First-principles data

V_O + 2 H near the a-Al2O3/a-InGaZnO4 interface, 1.6 Å into the amorphous InGaZnO4 from interface 2 / DFT-HSE06 (remark: one site in one model; includes a wider rearrangement of the stack; a lower structure may be missing; the passivant doesn't stay bonded at the defect; a nearby site is lower; a lower state of another sort isn't counted; an unsure charge correction; not checked against measurements) / binding energy, positive = bound, referenced to 2 separate H interstitial atoms 4.7 Å into the amorphous InGaZnO4, at EF = EV(a-InGaZnO4) -1.59 eV / BE (positive if bound) vs. 2 separate interstitial H 4.7 Å into a-InGaZnO4, EF at the a-InGaZnO4 gap centre -1.59 eV